At the LAK on r2SCAN geometries level, the 24 Zn atoms in Ga-Zn-O in the amorphous phase (Ga:Zn at. ratio 2:1) (defect-free, quenched sample 5) (remark: such values missed their lab check; a learned potential made the glass) shows a ⁶⁷Zn C_Q magnitude averaged over all sites of 23.9 MHz, a ⟨abs(C_Q)⟩ of ⁶⁷Zn over the 20 sites with 4 Zn–O bonds each of 23.9 MHz and a ⟨abs(C_Q)⟩ of ⁶⁷Zn over the 3 sites with 5 Zn–O bonds each of 23.7 MHz.
According to hybrid DFT (HSE06), the C_O-F_O associate in corundum (Al2O3) (in its lowest form at each charge) (remark: the spin is unsure; the supercell may bias an open shell's anisotropy; its two charges lie on unlike sites or axes; not checked against measurements) has a thermodynamic transition level ε(+1/0) relative to the valence band maximum at a hydrostatic volumetric strain of -1.5% of 3.081 eV, a thermodynamic transition level ε(+1/0) relative to the valence band maximum at a hydrostatic volumetric strain of +1.5% of 3.047 eV, a (+1/0) charge transition level above the VBM at -2% biaxial strain in the (001) plane of 3.098 eV, a (+1/0) charge transition level above the VBM at +2% biaxial strain in the (001) plane of 2.844 eV, a defect level E(+1/0) − E_v in the most stable orientation, uniaxially stressed along [100] to -1% strain of 3.058 eV and a defect level E(+1/0) − E_v in the most stable orientation, uniaxially stressed along [100] to +1% strain of 3.017 eV.
At the r2SCAN+rVV10 level, the reaction Ge-O + HBr → Ge-Br + H-O of one molecule with one Ge-O bond in amorphous GeO2 (at one 1.75 Å bond picked for a low transition state, with the attacked Ge bonded to 4 O, and the leaving O to 2 Ge at an angle of 127° to the bond) (remark: not checked against measurements; a learned potential made the glass) shows a reactant complex energy with respect to the isolated molecule and the empty glass of -0.52 eV.
According to r2SCAN+rVV10, the reaction HBr(g) → HBr(surface, split or whole) on adatom–rest-atom Si(111)(2×2) dosed from the pristine state to 5.9 adsorbed HBr per nm² (1.53 nm² cell) (remark: this method missed its lab check on metals; a rebuilt layer, which a real surface needn't reach) has a coverage-averaged reaction energy, 0 → this coverage of -2.32 eV and an interval-averaged reaction energy (coverage from 3.9/nm² to the current coverage) of -1.33 eV.
At the hybrid DFT (HSE06) level, a Ge_Zn center in ordered Mg0.25Zn0.75Se (space group P-43m) (an ordered alloy) shows a highest stable charge q of 2 e and a lowest stable charge state of 0.00 e.
At the CCSD(T)//ωB97X-D3(BJ) level, the appearance of Br⁺ from gaseous TaCl2Br3 under electron impact (co-products: TaCl2Br2 + 2 e⁻) (remark: not checked against measurements) shows an E_th (thermochemical, 0 K) of 14.52 eV.
According to transition-state theory on HSE06//r2SCAN+rVV10 with r2SCAN+rVV10's prefactor, a single In adatom on bare anatase TiO2(101) (remark: the same calculation in r2SCAN+rVV10 missed its lab check on barriers; the program warned about an electronic state) has a site-to-site jump frequency per path along the easiest direction at 25 °C of 490000 s⁻¹, a site-to-site jump frequency per path along the easiest direction at 100 °C of 1e+07 s⁻¹, a site-to-site jump frequency per path along the easiest direction at 250 °C of 3.3e+08 s⁻¹ and a site-to-site jump frequency per path along the easiest direction at 400 °C of 2.2e+09 s⁻¹.
According to RPBE on r2SCAN geometries, platinum diffusion by exchange with a vacancy in Al2Cu (space group I4/mcm) (starting from Pt on Al's site and a vacancy of Al, whose lowest pair has Pt moved to Cu's site, rich limits set by the pure elements or spontaneous vacancies, ignoring other compounds) (remark: the same calculation in r2SCAN missed its lab check; diffusion in real samples may be far faster) has a Q with thermal equilibrium vacancies (Cu-rich limit) of 1.54 eV and a Q with thermal equilibrium vacancies (Al-rich limit) of 1.77 eV.
According to r2SCAN+rVV10, the reaction P=O + H2 → P(H)-OH of one molecule with one P=O bond in phosphosilicate glass (PSG) with P:Si = 1:8 (Si32P4O74 model) (at one 1.45 Å bond picked for a low product, with the attacked P bonded to 4 O, and the double bond's O to 1 P) (remark: the glass is a bond-switching model) has a zero-point energy correction to the pre-reaction complex energy (relative to the free gas and the empty glass) of 0.07 eV and a ZPE correction to the reaction energy (from the gas-phase molecule and pristine glass) of 0.30 eV.
According to PBEsol + defect scattering theory, interstitial N next to a vacancy of Zr in ZrAl (space group Cmcm) (in a hole beside the vacant site) (remark: not checked against measurements; another form has nearly the same energy) has a direction-averaged residual resistivity per atomic percent in the dilute limit of 50.3 μΩ cm per at.%.
According to LAK on r2SCAN geometries, a Zn atom (bonded to 4 O; 2.59 Å from the defect) at interstitial H (charge -1; as H on metal; nearest metals Zn at 1.8 Å, In at 2.0 Å, Zn at 2.6 Å, Ga at 2.8 Å and Ga at 2.9 Å) in non-crystalline In–Ga–Zn oxide with [In]:[Ga]:[Zn] = 1:3:2 (remark: such values missed their lab check; a learned potential made the glass; usually not the lowest form at this charge) has a ⁶⁷Zn quadrupole coupling constant (C_Q) of -28.6 MHz.
According to r2SCAN+rVV10, a single Ti adatom on Cu(110) under 1.5% of biaxial compression has a minimum adatom–Cu distance at the TS of the lowest-barrier hop of 2.39 Å, a vertical distance above the clean surface's outermost atom at the saddle of the minimum-barrier hop of 1.26 Å, a net Bader charge at the saddle point of the lowest-energy hopping path of 1.05 e and a magnitude of the adatom's Hirshfeld spin moment at the transition state of the lowest-barrier hop of 1.59 μB.
According to DD-r2SCAN, a Bi_Ga center in AsGa (in its lowest form at each charge) has a one third of the trace of the isotropic elastic dipole tensor, Tr(P)/3, in the +2 charge state with the Fermi energy at the valence-band edge (positive if the defect expands the lattice) of 9.9 eV.
According to binary-encounter-Bethe (BEB) theory on G0W0 levels//ωB97X-D3(BJ), gaseous Ta(OMe)3 (name: trimethoxotantalum) (remark: not checked against measurements) has a 8 eV total electron ionisation (EI) cross-section of 1.41 Å², a 10 eV total electron ionisation (EI) cross-section of 2.38 Å², a 12 eV total electron ionisation (EI) cross-section of 3.45 Å², a 15 eV total electron ionisation (EI) cross-section of 5.58 Å², a 20 eV total electron ionisation (EI) cross-section of 9.69 Å² and a 30 eV total electron ionisation (EI) cross-section of 15.5 Å².
At the rev-vdW-DF2 level, the reaction CH3OH* → CH3* + OH* on Ir(211) precovered with 1.6 hfac per nm² (1.82 nm² cell, hfac: hexafluoroacetylacetonate) (remark: this method missed its lab check on clean surfaces' barriers) shows an E_a from the adsorbed reactant of 1.65 eV and an E_TS − E(separately adsorbed products) of 2.23 eV.
At the HSE06 at r2SCAN's lattice level, the Ge_Al-H_i associate in AlN (charge 0, Cs symmetry) shows a length of the defect's H-Ge bond of 1.723 Å.
At the LAK on r2SCAN geometries level, an In atom (bonded to 6 O; 3.94 Å from the defect) at interstitial H (charge +1; as a hydroxyl; nearest metals Zn at 2.3 Å, Ga at 2.5 Å, In at 2.6 Å, In at 3.4 Å and In at 3.4 Å) in non-crystalline In–Ga–Zn oxide with [In]:[Ga]:[Zn] = 4:1:1 (remark: such values missed their lab check, which had only other elements; a learned potential made the glass; includes a lasting rearrangement of the glass) shows a ¹¹⁵In quadrupolar coupling constant C_Q of -228 MHz.
At the ωB97X-D3(BJ) level, the transition state of the gas-phase oxidative addition Ir(acac)(cod) + CH3CH2I → Ir(C2H5)(acac)(cod)I (singlet path; acac: acetylacetonate, cod: 1,5-cyclooctadiene) shows a length of the breaking C–I bond of 2.50 Å, a Mayer bond order of the breaking C–I bond of 0.64, an incipient Ir–C bond distance of 2.68 Å, a Mayer bond order of the developing iridium–carbon bond of 0.30, an incipient Ir–I bond distance of 2.72 Å and a Mayer bond order of the developing iridium–iodine bond of 0.55.
According to ωB97M-V//ωB97X-D3(BJ), the homogeneous gas reaction in which RhCl(PF3) oxidatively adds H2S to afford RhH(SH)Cl(PF3) (remark: this method missed its lab check on transition metals' reaction enthalpies) has an enthalpy change from reactants to products at 298 K of -96.3 kJ mol⁻¹, a Gibbs free energy of the products relative to the reactants at 100 °C and 1 bar of -38.4 kJ mol⁻¹, a Gibbs free energy of the products relative to the reactants at 200 °C and 1 bar of -22.7 kJ mol⁻¹, a Gibbs free energy of the products relative to the reactants at 300 °C and 1 bar of -7.3 kJ mol⁻¹ and a Gibbs free energy of the products relative to the reactants at 400 °C and 1 bar of 8.0 kJ mol⁻¹.
According to optB86b-vdW, a bilayer of GaSe-type GaInSe2 (Se-In-Ga-Se from the bottom) on ZrSe2 in AbC BaaB stacking (sites lettered from the bottom, anions in capitals, strained to a common lattice) (remark: not checked against measurements) has a vacuum-aligned VBM (upper-side vacuum) of -5.616 eV and a conduction band edge with respect to the vacuum level above the slab of -5.044 eV.
According to hybrid DFT (HSE06), the Y_Zr-Vac_O associate in monoclinic O2Zr (charge 0, spin 1/2, on the O site with 3 Zr at a mean 2.09 Å, about C1 symmetry, nucleus: Zr with 6 O at 2.04 to 2.26 Å, with the most spin) (remark: hardly checked against measurements for such a metal; much of the isotropic part may be the PAW potential's error; the isotropic part is numerically unsure by about 3 MHz; the orbital term is left out, and may be large; the isotropic part lacks core polarization) has an a_iso(⁹¹Zr) of -87.1 MHz.
According to DLPNO-CCSD(T)/CBS//B3LYP-D4 plus ωB97M-V/SMD solvation, the aqueous oxidation of the Si-H bond of Si(SiH3)3-H (a cluster model of silicon) by H2O2 (1 further explicit water, etchant at 1 mol/L, an alternative to the lowest path found, one-step oxidation) (remark: this method missed its lab check; a closed shell was kept, though an open one is lower) has a Gibbs free energy barrier at 25 °C (largest rise from the reactants or any preceding minimum) of 137.8 kJ mol⁻¹.
According to ωB97X-D3(BJ), the reactant complex of the gas-phase abstraction Ga(CH3)3 + O → Ga(CH2)(CH3)2 + OH (triplet) has an entropy relative to the separated reactants at 298 K and 1 bar of -97.7 J/(mol K), a r(Ga–O) for the extra bond linking the two reactants of 1.83 Å, a bond order (Mayer) of the additional Ga···O bonding interaction between the reactants of 1.01, a net charge of the first reactant fragment from Hirshfeld population analysis of 0.31 e and a net unpaired spin population on the atoms from the first reactant of 1.02.
According to PBEsol at r2SCAN's lattice, Si on La's site next to interstitial H in hexagonal La2O3 (space group P-3m1) (charge +2, C1 but nearly Cs symmetry, local vibrational mode: the highest of 7, mainly a stretch of O-H) (remark: may depend on the cell's size and k-points) has a ν_harm of 3138 cm⁻¹.